Simulation summary

When S on O's site next to interstitial O in alpha-quartz SiO2 [P3221] (charge +1, spin 1/2, about C1 symmetry, nucleus: O with 2 Si at 1.61 to 1.62 Å, 3.2 Å from the atom with the most spin) is calculated with hybrid DFT (HSE06), the principal ¹⁷O hyperfine value (smallest in size) is -5.26 MHz, the principal ¹⁷O hyperfine value (middle in size) is -5.28 MHz, the principal ¹⁷O hyperfine value (largest in size) is -11.4 MHz and the core-polarization part of the isotropic ¹⁷O hyperfine coupling is 1.37 MHz.
We ran hybrid DFT (HSE06) on an Os dopant on a Ti site in tetragonal strontium titanate (charge -1, spin 1/2, about C4h symmetry, nucleus: O with 2 Ti at 1.93 to 1.99 Å and 2 Sr at 2.68 to 2.69 Å, 4.46 Å from the atom with the most spin, mean of 4 alike) (remark: some of the distortion may be the host's own) and found that its principal ¹⁷O hyperfine value (smallest in size) is 0.05 MHz, its principal ¹⁷O hyperfine value (middle in size) is 0.09 MHz, its principal ¹⁷O hyperfine value (largest in size) is -1.71 MHz and its core-polarization part of the isotropic ¹⁷O hyperfine coupling is 0.35 MHz.
When W on Hf's site next to a vacancy of O in HfZrO4 [Pc] (polar orthorhombic phase, Hf and Zr in alternate (001) planes, charge +3, spin 1/2, on the O site with 2 Hf and 2 Zr at a mean 2.19 Å, about C1 symmetry, nucleus: O with 1 W at 1.81 Å, 1 Hf at 2.38 Å and 1 Zr at 2.40 Å, 1.81 Å from the atom with the most spin) is calculated with hybrid DFT (HSE06), the principal ¹⁷O hyperfine value (smallest in size) is -0.39 MHz, the principal ¹⁷O hyperfine value (middle in size) is 4.21 MHz, the principal ¹⁷O hyperfine value (largest in size) is 8.54 MHz and the core-polarization part of the isotropic ¹⁷O hyperfine coupling is -4.45 MHz.
We ran hybrid DFT (HSE06) on a defect pair of a Sr dopant on a Hf site and a Si dopant on a Hf site in monoclinic hafnium oxide [P2₁/c] (charge -1, spin 1/2, about C1 symmetry, nucleus: O with 1 Si at 1.73 Å, 1 Hf at 2.26 Å and 1 Sr at 2.61 Å, 2.08 Å from the atom with the most spin) (remark: this charge is never the stable one) and found that its principal ¹⁷O hyperfine value (smallest in size) is -4.57 MHz, its principal ¹⁷O hyperfine value (middle in size) is -5.07 MHz, its principal ¹⁷O hyperfine value (largest in size) is -232 MHz and its core-polarization part of the isotropic ¹⁷O hyperfine coupling is 64.6 MHz.
We ran hybrid DFT (HSE06) on a defect pair of a Sc dopant on a Zr site and a F dopant on an O site in baddeleyite (zirconia) (charge +1, spin 1/2, on the O site with 3 Zr at a mean 2.09 Å, about C1 symmetry, nucleus: O with 1 Sc at 2.16 Å and 2 Zr at 2.19 to 2.26 Å, with the most spin) and found that its principal ¹⁷O hyperfine value (smallest in size) is 80.1 MHz, its principal ¹⁷O hyperfine value (middle in size) is 80.9 MHz, its principal ¹⁷O hyperfine value (largest in size) is -290 MHz and its core-polarization part of the isotropic ¹⁷O hyperfine coupling is 105 MHz.
When an oxygen divacancy in rutile germanium dioxide [P4₂/mnm] (charge +1, spin 1/2, about C2h symmetry, nucleus: O with 3 Ge at 1.87 to 1.88 Å, 4.36 Å from the atom with the most spin, mean of 4 alike) is calculated with hybrid DFT (HSE06), the principal ¹⁷O hyperfine value (smallest in size) is -4.27 MHz, the principal ¹⁷O hyperfine value (middle in size) is -4.31 MHz, the principal ¹⁷O hyperfine value (largest in size) is -6.53 MHz and the core-polarization part of the isotropic ¹⁷O hyperfine coupling is 0.46 MHz.
When a defect pair of a Mg dopant on an Al site and a C dopant on an Al site in alpha-alumina [R3̄c] (charge +2, spin 1, about C1 symmetry, nucleus: O with 3 Al at 1.86 to 2.06 Å, 2.75 Å from the atom with the most spin) is calculated with hybrid DFT (HSE06), the principal ¹⁷O hyperfine value (smallest in size) is 33.4 MHz, the principal ¹⁷O hyperfine value (middle in size) is 33.9 MHz, the principal ¹⁷O hyperfine value (largest in size) is -142 MHz and the core-polarization part of the isotropic ¹⁷O hyperfine coupling is 49.3 MHz.
We ran hybrid DFT (HSE06) on a defect pair of a Fe dopant on a Ga site and a Ca dopant on a Ga site in monoclinic gallium oxide (charge -1, spin 5/2, on the Ga site with 6 O at a mean 2.00 Å and the Ga site with 6 O at a mean 2.00 Å, about C1 symmetry, nucleus: O with 3 Ga at 1.85 to 2.11 Å and 1 Fe at 2.08 Å, 2.08 Å from the atom with the most spin) and found that its principal ¹⁷O hyperfine value (smallest in size) is -6.64 MHz, its principal ¹⁷O hyperfine value (middle in size) is -6.92 MHz, its principal ¹⁷O hyperfine value (largest in size) is -15.6 MHz and its core-polarization part of the isotropic ¹⁷O hyperfine coupling is 2.12 MHz.
We ran hybrid DFT (HSE06) on a defect pair of H at an interstitial site and an Y dopant on a Hf site in tetragonal hafnium silicate [I4₁/amd] (charge -1, spin 1/2, about C1 symmetry, nucleus: O with 1 Si at 1.64 Å and 2 Hf at 2.12 to 2.28 Å, 2.02 Å from the atom with the most spin) (remark: this charge is never the stable one) and found that its principal ¹⁷O hyperfine value (smallest in size) is -23.6 MHz, its principal ¹⁷O hyperfine value (middle in size) is -24.0 MHz, its principal ¹⁷O hyperfine value (largest in size) is -64.4 MHz and its core-polarization part of the isotropic ¹⁷O hyperfine coupling is 10.7 MHz.